compound	space group	system	method	remark	result
Ni3GeSi2	Pmm2, No. 25	[001], [100] shear strain component = +6.75%	DFT-LDA	-	density of states within about 0.4 eV of the Fermi level 0.307 states/eV per atom; energy relative to the unstrained cell 18.55 meV/atom; shear stress 7.533 GPa
PtCo3Al	Imm2, No. 44	-	EAM (force field)	doubtful: it relaxed to a cell whose proportions differ from the given one's by over 8%; without LO-TO splitting	highest zone-center phonon 300 cm-1